Task: estimate the DFT (LDA) result for ScGe2SbSe5 in No. 156.
Answer: V/N 23.3 A^3/atom